When an isolated Co adatom on Cu(111) with 25% Zr in the top layer is calculated with transition-state theory on r²SCAN+rVV10 (remark: not checked against measurements; the adatom is metastable, as it's lower once it enters or rearranges the surface; a lower route may have been missed; functionals disagree on its spin; the added element's arrangement is assumed), the jump rate per path along the easiest diffusion direction at 25 °C is 2600 s⁻¹, the jump rate per path along the easiest diffusion direction at 100 °C is 180000 s⁻¹, the jump rate per path along the easiest diffusion direction at 250 °C is 2.4e+07 s⁻¹ and the jump rate per path along the easiest diffusion direction at 400 °C is 3.6e+08 s⁻¹.